First-principles data

## beta-Ge3N4 (P63/m), neutral N vacancy (site 1 of 2), 28-atom cell
PBEsol results
mean outward shift of the defect site's first shell of neighbours: -0.107 Å
largest shift of a host atom: 0.108 Å

## InAl₃AsPSb₂ (Pmm2, No. 25)
r2SCAN results
lattice constant a: 4.235 Å
lattice constant b: 8.404 Å
lattice constant c: 5.991 Å

## NiPd (R-3m, No. 166)
LDA results
energy of formation: 0.08 eV/atom

## 4H-CdI₂
PBE+D3(BJ) results
energy of formation: -0.88 eV/atom
lab value: CdI2 (phase not stated): formation enthalpy = -48.4 kcal/mol (298 K)

## CuPt-ordered Ga2PAs (R3m), (11-20) surface, 6.0 Å film
PBE+D3 results
ionization energy: 5.25 eV

## Hf2ZrTiS8 (C2/m), sheet, 2 layers
LDA results
ionization energy: 6.34 eV

## Al₃P₂As (I-4m2, No. 119), (1 0 0) surface, 9.9 Å thick layer
PBE results
surface energy: 0.83 J/m2

## Sn₃Ge₂Si₄C₃ (Cm, No. 8)
LDA results
density of states within about 0.4 eV of the Fermi level: 0.196 states/eV per atom